SnGe3 in C2/m, (001)-oriented surface, 21.5 Å slab, dangling bonds saturated with H by PBE+D3(BJ) (remark: doubtful: it includes the strain energy of another functional's geometry) => surface formation energy with respect to the bulk and H2 molecules 0.770 J/m2